[r²SCAN+D3(BJ)] GaSb5Te9 in P3m1: formation energy = -0.1 eV/atom
[PBEsol] ScOs2Ge2 in I4/mmm: formation energy = -0.2 eV/atom
[PBEsol] CdTiSO6 in P-31c: bulk modulus = 144 GPa
[r²SCAN] TiMoGe2Si2 in F222: volume = 15 Å³/atom